DFT results

Formula, Space group, System, Functional, Result
Cu2BiO4, I41/a, -, GGA-PBEsol, unit-cell edge length a 5.763 angstrom; unit-cell parameter c 9.685 angstrom; density ρ 8.262 g/cc; mean nearest-neighbour (NN) spacing 1.956 angstrom; average distance d_avg from Cu to the 4 nearest atoms 1.880 angstrom
WTi4C4N, R-3m, "N-site S, 1 in 4", r²SCAN, unit-cell edge length a 3.075 angstrom; unit-cell parameter c 37.71 angstrom; average nearest-neighbor distance at the 6-coordinate dopant site 2.325 angstrom; volumetric strain based on volume per atom 2.643 %
ε-Al8Fe5, -, "Al-site Cd (12-fold site), 1 in 16", r²SCAN, unit-cell edge length a 8.838 angstrom; average nearest-neighbor distance at the 12-coordinate dopant site 2.705 angstrom; volumetric strain based on volume per atom 2.120 %
Mo3Zn, Pm-3n, "Al substituting for Zn, 1 in 8", r²SCAN, unit-cell edge length a 4.932 angstrom; average nearest-neighbor distance at the 12-coordinate dopant site 2.759 angstrom; volumetric strain based on volume per atom 0.135 %
CdSrSbBr, R-3m, -, r2SCAN+D3(BJ), unit-cell edge length a 4.734 angstrom; unit-cell parameter c 39.34 angstrom
Ca4Sb2S, I-42d, -, HSE06, unit-cell edge length a 9.147 angstrom; unit-cell parameter c 9.523 angstrom
BeAs2, C2/c, "Li substituting for Be (site 1 of 2), 12.5% Li", r²SCAN, unit-cell edge length a 10.68 angstrom; lattice parameter b 10.69 angstrom; unit-cell parameter c 8.549 angstrom; average nearest-neighbor distance at the 4-coordinate dopant site 2.383 angstrom; volumetric strain based on volume per atom 2.114 %
Ti4Rh5Cu, P4/mmm, -, r²SCAN, unit-cell edge length a 3.129 angstrom; unit-cell parameter c 14.62 angstrom